DFT results

Calculations on trigonal ScTaInC (P3m1, No. 156) (P3m1 order with 33% unlike pairs) with DFT (PBEsol) yield a density of states within about 0.4 eV of the Fermi level of 0.349 states/eV per atom and an energy relative to the P-6m2 order of -3.019 meV/atom. With HSE03, we obtain for HMnO2 (Pmn21) (remark: not the ground state) a calculated band gap of 1.91 eV. Calculations on trigonal Cu2InGaO4 (P-3m1, No. 164) (-1% uniaxial strain along [0001]) with DFT (PBE) (remark: doubtful) yield a hole mass (harmonic mean over directions) of 3.438 m_e. With DFT (PBEsol), we obtain for TaCrN2 (P3m1) a density of 9.492 g/cm³, a mean distance to the nearest neighbour of 1.910 Å, a lattice constant a of 3.121 Å, a lattice constant c of 5.410 Å and a mean distance from the Cr site to its 4 nearest neighbours of 1.865 Å.